{"compound": "anti-CdI2-type silver subfluoride", "method": "DFT (LDA)", "density of states within about 0.2 eV of the Fermi level [states/eV per atom]": 0.129}
{"compound": "ScAu2In", "system": "(110) film, about 7 Å thick", "method": "DFT-PBEsol", "remark": "doubtful", "density of states within about 0.2 eV of the Fermi level [states/eV per atom]": 0.639}
{"compound": "Nb2VCN2", "space_group": "I4/mmm", "system": "(001) face, 13.4 Å film", "method": "PW91", "density of states within about 0.2 eV of the Fermi level [states/eV per atom]": 0.561}
{"compound": "CaCO", "space_group": "I4mm", "method": "DFT-PBEsol", "density of states within about 0.2 eV of the Fermi level [states/eV per atom]": 0.459, "mean Fermi velocity [10⁵ m/s]": 4.606}
{"compound": "hcp Ni", "space_group": "P63/mmc", "system": "(0001) surface, 6.0 Å film", "method": "DFT-r2SCAN", "density of states within about 0.2 eV of the Fermi level [states/eV per atom]": 1.299, "spin polarisation near the Fermi level [%]": -77.68, "largest spin moment on one atom [μB]": 0.832}
{"compound": "Ni2TlS2", "space_group": "I4/mmm", "method": "DFT-PBEsol", "density of states within about 0.2 eV of the Fermi level [states/eV per atom]": 0.880}
{"compound": "TiMoN2", "space_group": "P-6m2", "system": "(11-20) face, 4.3 Å film", "method": "DFT (LDA)", "density of states within about 0.2 eV of the Fermi level [states/eV per atom]": 0.701}
{"compound": "MnCoPdNi", "space_group": "Pmm2", "system": "(110) surface, 4.3 Å film", "method": "DFT-PBE", "density of states within about 0.2 eV of the Fermi level [states/eV per atom]": 1.085, "spin polarisation near the Fermi level [%]": -65.54, "largest spin moment on one atom [μB]": 3.806}